Simulation summary

- A-site-ordered spinel CuInCr$_{4}$Se$_{8}$: DFT-r2SCAN N$_{V}$ (300 K) 1.9e+20 cm^-3, separation of the two highest valence bands in the VBM spin channel 0.00 eV, energy distance to the opposite-spin VBM 0.06 eV
- rhombohedral Cs$_{2}$LiV$_{3}$F$_{12}$ (space group R$\bar{3}$): r2SCAN+U N$_{V}$ (300 K) 7.5e+20 cm^-3, separation of the two highest valence bands in the VBM spin channel 0.01 eV